Simulation summary

Calculations on a neutral vacant O site in V2OF4 (space group P-1) (28-atom supercell, referenced to the pure elements) with r2SCAN+D3(BJ) yield an E_form of 5.18 eV.
Calculations on a neutral Te-on-Bi antisite in BiY4Te3 (space group Cmmm) (32-atom supercell, referenced to the pure elements) with GGA-PBEsol yield an E_form of -0.70 eV.
Calculations on NiIrY2 (space group Amm2) with r2SCAN+rVV10 yield a formation energy per atom of -0.64 eV atom⁻¹.
Calculations on GaIn3Mg12 (space group P4/mmm) with rev-vdW-DF2 (remark: doubtful) yield an electronic density of states near the Fermi level (within about 0.4 eV) of 0.388 states/eV per atom.
With r²SCAN, we obtain for a neutral vacant Cu site in SnNiCuAg (space group P21/m) (supercell of 32 atoms) an avg. 1NN radial relaxation around the defect (+ outward, − inward) of -0.037 Å and a maximum host-atom displacement of 0.180 Å.
With GGA-PBEsol, we obtain for an InTi3N(100) slab (space group C2/m) (4.4-Å-thick slab) a vacuum work function of 3.90 eV.
Calculations on a GaBa4O(110) slab (space group Pmn21) (12.4-Å-thick slab) with vdW-DF3-opt2 (remark: doubtful: it includes the strain energy of another functional's geometry) yield a surface energy σ of 0.46 J m⁻².
With r²SCAN, we obtain for KGeF3 (space group P21/m) a formation energy per atom of -2.63 eV atom⁻¹.
With AM05, we obtain for a substitutional Cd impurity at the Tl site in TaTlF6 (space group R-3) (1/4 substitution) (remark: doubtful: a missing or small moment may come from starting with too little spin, or none) a total magnetic moment per cell of 0.000 μB and a maximum site-projected spin moment of 0.000 μB.
With HSE06, we obtain for a neutral Ti vacancy (site 2 of 2) in Ti4InN2S (space group P-6m2) (32-atom cell) an electronic density of states near the Fermi level (within about 0.4 eV) of 0.363 states/eV per atom.
Calculations on AgLi2FrS2 (space group C2/m) with GGA-PBEsol yield a longitudinal sound speed in the polycrystalline material of 2.216 km/s, a transverse acoustic velocity vT in polycrystalline form of 1.237 km/s and a Debye temperature ΘD from the average sound velocity of 129.8 K.
With HSE06, we obtain for a GaAg2Sr2(100) slab (space group C2/c) (10.0-Å-thick slab) (remark: doubtful: it includes the strain energy of another functional's geometry) a surface energy σ of 0.53 J m⁻².